Fr2AsOF5 [I4mm] (-2.4% strain along [110], no Poisson relaxation) was studied in PBEsol, where its elastic strain energy equals 1.696 meV/atom and its stress along the uniaxial loading direction (positive for tension) equals -0.665 GPa.
NiCr2TiSe6 [R3] was studied in r2SCAN, where its theoretical density equals 5.734 g cm⁻³, its ⟨d_NN⟩ equals 2.501 angstrom, its lattice parameter a equals 6.324 angstrom, its length of lattice vector c equals 17.16 angstrom and its avg. NN distance at the Ni site (6 neighbors) equals 2.507 angstrom.